Computed values

Crystal & System & Method & Remark & Result \\
\hline
the reaction MoCp2* → Mo(cyclo[CCHCHCHCH])(Cp)* + H* on Si-terminated Mo3Si(110) & - & RPBE//rev-vdW-DF2 & this method puts whole depositions too far uphill & reaction energy (each species adsorbed separately) -0.83 eV \\
In-Ga-O in the amorphous phase (In:Ga at. ratio 3:1) & O atom (bonded to 4 In; 3.26 Å from the defect) at interstitial H (charge -1; as a hydroxyl; nearest metals Ga at 2.5 Å, In at 2.6 Å, In at 2.9 Å, Ga at 3.0 Å and In at 3.1 Å) & DFT (r2SCAN) & not checked against measurements; a learned potential made the glass; metals trap two of the electrons, and in HSE06 such forms are almost never as stable as charge +1; without the cell's charged background, about 0.2 eV higher per unit of positive charge; with the core hole its sign may differ & initial-state O 1s binding-energy shift (relative to its element's mean in the defect-free film) -0.12 eV; initial-state O 1s binding-energy shift (relative to the same atom without the defect) -0.05 eV \\
amorphous phase of In-Ga-Zn-O with 1:1:4 cation stoichiometry & Zn atom (bonded to 5 O; 3.70 Å from the defect) at interstitial H (charge -1; as H on metal; nearest metals Zn at 1.7 Å, In at 1.9 Å, Zn at 2.5 Å, In at 2.9 Å and Zn at 3.2 Å) & DFT (r2SCAN) & such values missed their lab check; a learned potential made the glass; usually not the lowest form at this charge & quadrupole coupling C_Q of ⁶⁷Zn -22.6 MHz; field-gradient asymmetry η 0.85 \\
a free-standing (001) film of 10 cation layers cut from rutile (P42/mnm) TiO2 & at +2% biaxial strain, bare & r²SCAN+rVV10 & not checked against measurements & spacing between cation layers 7 and 8 (counted from the face with the higher vacuum level) 1.032 Å; spacing between cation layers 8 and 9 (counted from the face with the higher vacuum level) 2.039 Å; spacing between cation layers 9 and 10 (counted from the face with the higher vacuum level) 0.805 Å \\
P at the coincidence interface of Cu(111) with bcc Ta(110) & one solute atom per 0.78 nm², matched at 14:10 surface cells, rotated by 10.2°, Ta strained by 3.1% and -2.7% & RPBE & not checked against measurements; an idealized interface, with no sites tried inside the Ta & segregation energy from a substitutional site in bulk Cu (negative if bound) (most stable site) -0.80 eV \\
Si dangling bond (Ge, O, Si back bonds) near the interface in HfO2/SiO2/Si0.75Ge0.25(001) strained to match Si & 0.6 Å into the Si0.75Ge0.25 from interface 1, the upper (001) face of Si0.75Ge0.25 against SiO2, total charge +1, reaction: Si-H + H in a bond of the channel → bare Si + H2 & hybrid DFT (HSE06) & one path at one site in one model; this method missed its lab check & energy of the initial state relative to the neutral dangling bond alone, H2 in the gas and a hole at the valence edge of Si0.75Ge0.25 -0.26 eV; energy of the transition state relative to the neutral dangling bond alone, H2 in the gas and a hole at the valence edge of Si0.75Ge0.25 0.59 eV; energy of the final state relative to the neutral dangling bond alone, H2 in the gas and a hole at the valence edge of Si0.75Ge0.25 -0.16 eV \\
amorphous Al2O3 with 7.2 OH/nm² & reaction Mo(MeCp)(CO)2(NO) → Mo(MeCp)(CO)(NO)* + CO (Mo(MeCp)(CO)2(NO) = dicarbonyl(methylcyclopentadienyl)(nitrosyl)molybdenum) at a full inhibitor layer of acetic acid (bound by AcOH + OH* → C2H3O2* + H2O; 5.4 per nm²), less one molecule per cell,, 1.11 nm² cell, gas at 10 Pa & transition-state theory on rev-vdW-DF2//r²SCAN+rVV10 & not checked against measurements; one patch of a glass that a learned potential made; the reference layer relaxed to a lower form; the slab has a lower form; with estimated vibrations & log10 of the net rate per site in s⁻¹, ignoring competing reactions (150 °C) -32.4; log10 of the net rate per site in s⁻¹, ignoring competing reactions (250 °C) -26.7; log10 of the net rate per site in s⁻¹, ignoring competing reactions (350 °C) -22.8 \\
In-Zn-O in the amorphous phase (In:Zn at. ratio 1:3) & Zn atom (bonded to 5 O; to 4 O without the defect; 3.03 Å from the defect) at interstitial H (charge -1; as H on metal; nearest metals Zn at 1.6 Å, Zn at 1.9 Å, In at 2.9 Å, Zn at 3.0 Å and Zn at 3.0 Å) & HSE06 on r²SCAN geometries & such values missed their lab check; a learned potential made the glass; usually not the lowest form at this charge & quadrupole coupling C_Q of ⁶⁷Zn -19.0 MHz \\
aqueous cleavage of the Si-H bond of Si(AsH2)(SiH3)(OH)-H (a cluster model of silicon with arsenic) by F⁻ & 3 further explicit waters, etchant at 1 mol/L, an alternative to the lowest path found, associative path & LC-ωPBE-D3(BJ)/SMD//B3LYP-D4 & this method missed its lab check & Gibbs energy barrier at 25 °C (largest rise from the reactants or any minimum reached first) 98.0 kJ/mol \\
3C polytype of SiC (F-43m) with phosphorus substituting for 3.12% of the silicon at a dopant density of 1.5×10²¹ cm⁻³ & periodic array of neutral dopants, at the undoped r2SCAN lattice, no spin-orbit coupling & HSE06 on r²SCAN geometries & this method missed its lab check & Fermi level above the valence band edge 2.832 eV; optical effective mass of the electrons 0.363 m_e; unscreened plasma energy 2.40 eV \\
clean (010) face of orthorhombic NiSi (Pnma, shortest axis b) & surface Ni atom (bonded to 4 Si, and to F of the adsorbate; 0.1 Å above the adsorbate-free surface's top heavy atom) beside intact adsorbed WF6, coverage 0.89 per nm² & r²SCAN ΔSCF on r²SCAN+rVV10 geometries & its lab check passed, but had no case like this; the thin slab distorts; the surface is metastable, as it has a lower form; partly dissociated, with a bond stretched by over 18%; its calibration, in a metal, may not carry over; at best metastable, as a reacted form is lower & core-level Ni 2p3/2 binding energy (from the Fermi level, calibrated to one measured line) 852.73 eV \\
clean molybdenum (110) surface & reaction [C4H7O]* + Ru(tmm)(CO)3 → [C4H7O]Ru(tmm)(CO)2* + CO (Ru(tmm)(CO)3 = tricarbonyl(trimethylenemethane)ruthenium) at a full inhibitor layer of butanal (bound by butanal → C4H7O* + ½ H2; 5.9 per nm²), 1.54 nm² cell, gas at 10 Pa & transition-state theory on r²SCAN+rVV10 & not checked against measurements; a structure isn't fully relaxed; from a constrained structure, not a true saddle; with estimated vibrations & log10 of the prefactor of the reaction from the adsorbed state in s⁻¹ (250 °C) 10.6; log10 of the rate constant of the reaction from the adsorbed state in s⁻¹ (250 °C) -36.0 \\
rock salt Ga0.75Sc0.25N with Al on 33.3% of the cation sites & stress-free, one quasi-random Ga20Al16Sc12N48 cell & DFT (LDA) & the same calculation in r2SCAN+rVV10 missed its lab check & energy relative to the wurtzite phase 286.4 meV per formula unit \\
amorphous In-Ga-Zn oxide (In:Ga:Zn = 5:1:6) & In atom (bonded to 6 O at 2.10 to 2.55 Å), defect-free, quenched sample 3 & LAK on r²SCAN geometries & such values missed their lab check, which had only other elements; a learned potential made the glass & quadrupole coupling C_Q of ¹¹⁵In 258 MHz \\
gaseous TiFCl2⁺ & singlet, cation of: dichlorofluorotitanium & ωB97X-D3(BJ) & - & Hirshfeld charge on the Ti atom 0.96 e; Hirshfeld charge on the F atom -0.11 e; Hirshfeld charge on each Cl atom 0.08 e \\
Ga-Zn-O in the amorphous phase (Ga:Zn at. ratio 5:1) & O atom (bonded to 3 Ga and 1 Zn; 2.61 Å from the defect) at an O vacancy (charge +2; the missing O was bonded to 2 Ga and 2 Zn; nearest metals Ga at 2.2 Å, Ga at 2.4 Å, Zn at 2.5 Å, Zn at 2.7 Å and Ga at 3.0 Å) & HSE06 on r²SCAN geometries & such values missed their lab check; a learned potential made the glass; includes a lasting rearrangement of the glass; the sign means little, as η is near 1 & quadrupole coupling C_Q of ¹⁷O 4.60 MHz \\
hydroxylated m-ZrO2(-111) with 4.5 bridging OH/nm² & reaction butanal → C4H7O* + H* (as an enolate), 1.33 nm² cell & r²SCAN+rVV10 & - & Bader charge of the reacting Zr atom at the transition state 2.71 e; Bader charge of the reacting C atom at the transition state -0.16 e; Bader charge of the reacting H atom at the transition state 0.43 e \\
amorphous HfO2 with 6.7 OH/nm² & reaction [C4H9S]* + HfCp(NMe2)3 → NMe2* + [C4H9S]Hf(C5H5)(NMe2)2 (HfCp(NMe2)3 = (cyclopentadienyl)tris(dimethylamido)hafnium) at a full inhibitor layer of butanethiol (bound by BuSH + OH* → C4H9S* + H2O; 3.3 per nm²), less one molecule per cell,, 1.19 nm² cell & r²SCAN+rVV10 & not checked against measurements; from a constrained structure, not a true saddle; one patch of a glass that a learned potential made; the constraint may raise the top; the products lie above the transition state & transition-state energy (relative to the separated reactants) 0.51 eV \\
amorphous phase of In-Ga-Zn-O with 3:1:1 cation stoichiometry & O atom (of a hydroxyl; neighbours In at 2.27 Å (which has 6 O), In at 2.28 Å (6 O), In at 2.62 Å (6 O); H at 0.972 Å; 0.97 Å from the defect) at interstitial H (charge +1; as a hydroxyl; nearest metals In at 2.6 Å, In at 2.6 Å, In at 3.0 Å, Ga at 3.2 Å and In at 3.8 Å) & DFT (r2SCAN) & such values missed their lab check; a learned potential made the glass & quadrupole coupling C_Q of ¹⁷O -6.28 MHz; field-gradient asymmetry η 0.52 \\
unmodified TiN (100) surface & ordered monolayer of the sulfonic acid C12H26O3S (R-SO3H → RSO3* + ½ H2, R = dodecyl), 3.74 molecules per nm², 1 per cell & rev-vdW-DF2 & this kind of calculation missed its lab check; such tilts were far too large & tilt of the tails from the surface normal 53 degrees \\
amorphous HfO2 on amorphous InGa3Zn2O8 & O atom (bonded to 1 Ga at 1.82 Å and 2 Zn at 1.84 to 1.94 Å; 1.3 Å into the amorphous InGa3Zn2O8 from the interface) in a stack & hybrid DFT (HSE06) & one small model of the interface & intrinsic-atomic-orbital (IAO) charge of O (ground state) -1.15 e \\
SiH3(NMe2) adsorbed on hydroxylated bixbyite In2O3(111), with 3.4 bridging OH per nm² & coverage 0.56 per nm², intact & r²SCAN+rVV10 & a bond of the surface opens & shortest bond from adsorbate N to surface In 2.28 Å; shortest bond from adsorbate H to surface In 2.01 Å; shortest bond from adsorbate Si to surface O 1.79 Å; largest change in Si-N bond length on adsorption 0.237 Å; largest change in Si-H bond length on adsorption 0.121 Å; largest change in C-N bond length on adsorption 0.024 Å \\
short-circuited ZrB2(0001)/AlN(0001)/ZrB2(0001) capacitor with a wurtzite film and B-terminated electrodes & 8 cation planes thick, AlB2-type ZrB2 strained to fit the film, abrupt single-domain model, at the interface that the polarization points toward & r²SCAN+rVV10 & not checked against measurements & distance from the film's outermost cations to the electrode's first plane 2.21 Å; buckling of the electrode's first plane 0.02 Å; Bader charge of the nearer half of the electrode -6.73 e/nm²; mean Bader charge of the film's outermost N -2.39 e; greatest height of the film's N beyond its outermost cations -0.62 Å \\
(211) twin boundary in θ-CuAl2 & - & PBEsol + Landauer transport & the same calculation in r2SCAN missed its lab check on pure metals' clean boundaries; may include another fault beside the boundary & specific resistance 0.869 fΩ m²; mean electron reflection probability 46.2 %; Landauer conductance per area 0.5316 ×10¹⁵ S/m² \\